Ge3Ir2Te3 (space group R-3) / DFT (r2SCAN) / VB1–VB2 splitting 0.83 eV